Calculated properties

| Formula | Space group | Case | Functional | Formation energy [eV] |
|---|---|---|---|---|
| PtSeTe | P21/m | neutral vacant selenium site (Va_Se), 24-atom supercell, referenced to the pure elements | DFT-PBEsol | 1.8 |